First-principles data

- Fe4IrCoSi2 (P-4m2), neutral Ir vacancy, 32-atom cell, from the pure elements: DFT-r2SCAN formation energy E_f 2.1 eV
- NaGeP (P63mc, hexagonal), neutral P vacancy defect (Vac_P), simulation box of 24 atoms: DFT-HSE06 calculated max. energy gap near EF 0.320 eV, calculated energy gap between occupied and unoccupied states 0.000 eV